formula & symmetry & method & result & observed \\
\hline
Bi₆ZnO₄(AsO₄)₄ & P1, No. 1 & DFT (r2SCAN) & gap slope with pressure 21.9 meV/GPa; theoretical gap slope with log volume -1.21 eV; theoretical least direct gap slope with log volume -1.08 eV; hydrostatic bulk modulus 55.2 GPa & - \\
InAl₂CrS₆ & C2/c, No. 15 & DFT (r2SCAN) & gap slope with pressure 40.2 meV/GPa; theoretical gap slope with log volume -3.18 eV; theoretical least direct gap slope with log volume -2.29 eV; log moment slope with log volume 0.37; hydrostatic bulk modulus 79.1 GPa & - \\
LaMnO₄ & P2₁/c, No. 14 & r²SCAN+U & gap slope with pressure -4.4 meV/GPa; theoretical gap slope with log volume 0.46 eV; theoretical least direct gap slope with log volume 0.43 eV; log moment slope with log volume 0.14; hydrostatic bulk modulus 103 GPa & - \\
InTa7O19 & P-6c2 & DFT (r2SCAN) & gap slope with pressure 26.7 meV/GPa; theoretical gap slope with log volume -5.50 eV; theoretical least direct gap slope with log volume -5.50 eV; hydrostatic bulk modulus 206 GPa & - \\
Cs2CuNbSe4 & Fddd & r²SCAN+rVV10 & gap slope with pressure 1.4 meV/GPa; theoretical gap slope with log volume -0.02 eV; theoretical least direct gap slope with log volume -0.46 eV; hydrostatic bulk modulus 18.2 GPa & - \\
Na₂PdSe₂ & Cmc2₁, No. 36 & DFT (r2SCAN) & gap slope with pressure 5.5 meV/GPa; theoretical gap slope with log volume -0.19 eV; theoretical least direct gap slope with log volume -0.60 eV; hydrostatic bulk modulus 34.7 GPa & - \\
Cr₂Ti₅O₁₃ & P-1, No. 2 & r²SCAN+U & gap slope with pressure -9.7 meV/GPa; theoretical gap slope with log volume 1.96 eV; theoretical least direct gap slope with log volume 1.36 eV; log moment slope with log volume 0.22; hydrostatic bulk modulus 202 GPa & - \\
Mg4ZnO5 & C2/m & DFT (r2SCAN) & gap slope with pressure 45.7 meV/GPa; theoretical gap slope with log volume -7.84 eV; theoretical least direct gap slope with log volume -8.13 eV; hydrostatic bulk modulus 171 GPa & - \\
SrCu₂Se₂ & Pnma, No. 62 & DFT (r2SCAN) & gap slope with pressure 37.2 meV/GPa; theoretical gap slope with log volume -2.48 eV; theoretical least direct gap slope with log volume -2.48 eV; hydrostatic bulk modulus 66.8 GPa & - \\
MgMn₂SnO₆ & R3, No. 146 & r²SCAN+U & gap slope with pressure -17.0 meV/GPa; theoretical gap slope with log volume 2.86 eV; theoretical least direct gap slope with log volume 3.04 eV; log moment slope with log volume 0.18; hydrostatic bulk modulus 168 GPa & - \\
C₇H₇BrN₂O & P-1, No. 2 & r²SCAN+rVV10 & gap slope with pressure 0.6 meV/GPa; theoretical gap slope with log volume -0.01 eV; theoretical least direct gap slope with log volume -0.01 eV; hydrostatic bulk modulus 13.8 GPa & - \\
NaCuHfSe₃ & Pnma, No. 62 & DFT (r2SCAN) & gap slope with pressure -23.9 meV/GPa; theoretical gap slope with log volume 0.84 eV; theoretical least direct gap slope with log volume 0.84 eV; hydrostatic bulk modulus 35.1 GPa & - \\
Li2ZnSiO4 & P21/c & DFT (r2SCAN) & gap slope with pressure 40.7 meV/GPa; theoretical gap slope with log volume -3.98 eV; theoretical least direct gap slope with log volume -3.98 eV; hydrostatic bulk modulus 97.7 GPa & - \\
CsCuCrF6 & Imma & r²SCAN+U & gap slope with pressure -1.8 meV/GPa; theoretical gap slope with log volume 0.11 eV; theoretical least direct gap slope with log volume 0.13 eV; log moment slope with log volume 0.04; hydrostatic bulk modulus 58.0 GPa & - \\
CoFe₃(PO₄)₄ & Pm, No. 6 & r²SCAN+U & gap slope with pressure -19.4 meV/GPa; theoretical gap slope with log volume 1.17 eV; theoretical least direct gap slope with log volume 0.50 eV; log moment slope with log volume 0.05; hydrostatic bulk modulus 60.2 GPa & - \\
Cu₅MgO₈ & F-43m, No. 216 & DFT (r2SCAN) & gap slope with pressure -0.7 meV/GPa; theoretical gap slope with log volume 0.13 eV; theoretical least direct gap slope with log volume 0.04 eV; log moment slope with log volume 0.11; hydrostatic bulk modulus 178 GPa & - \\
Ag2ScF5 & Pnma & DFT (r2SCAN) & gap slope with pressure -6.2 meV/GPa; theoretical gap slope with log volume 0.43 eV; theoretical least direct gap slope with log volume 0.43 eV; hydrostatic bulk modulus 69.2 GPa & - \\
ZnWO4 & P21/c & DFT (r2SCAN) & gap slope with pressure -24.0 meV/GPa; theoretical gap slope with log volume 4.37 eV; theoretical least direct gap slope with log volume 4.37 eV; hydrostatic bulk modulus 182 GPa & ZnWO4 (wolframite, P2/c): bulk modulus = 145 GPa \\
SrGaSbO₅ & C2/c, No. 15 & DFT (r2SCAN) & gap slope with pressure 78.9 meV/GPa; theoretical gap slope with log volume -8.57 eV; theoretical least direct gap slope with log volume -8.29 eV; hydrostatic bulk modulus 109 GPa & - \\
beta-potassium silyl & - & DFT (r2SCAN) & gap slope with pressure -202 meV/GPa; theoretical gap slope with log volume 2.71 eV; theoretical least direct gap slope with log volume 2.71 eV; hydrostatic bulk modulus 13.4 GPa & - \\
MoOF & P3m1, No. 156 & r²SCAN+U+rVV10 & gap slope with pressure 9.3 meV/GPa; theoretical gap slope with log volume -0.38 eV; theoretical least direct gap slope with log volume -0.08 eV; log moment slope with log volume 0.11; hydrostatic bulk modulus 41.2 GPa & - \\
Tl3BS3 & P21/m & DFT (r2SCAN) & gap slope with pressure -200 meV/GPa; theoretical gap slope with log volume 3.30 eV; theoretical least direct gap slope with log volume 2.80 eV; hydrostatic bulk modulus 16.5 GPa & - \\
CaZn(AsO₄)F & C2/c, No. 15 & DFT (r2SCAN) & gap slope with pressure 35.8 meV/GPa; theoretical gap slope with log volume -3.29 eV; theoretical least direct gap slope with log volume -4.16 eV; hydrostatic bulk modulus 91.8 GPa & - \\
CuAu-type copper indium disulfide & - & DFT (r2SCAN) & gap slope with pressure 43.8 meV/GPa; theoretical gap slope with log volume -3.25 eV; theoretical least direct gap slope with log volume -3.25 eV; hydrostatic bulk modulus 74.3 GPa & CuInS2 (chalcopyrite, I-42d): bulk modulus = 71.1 GPa \\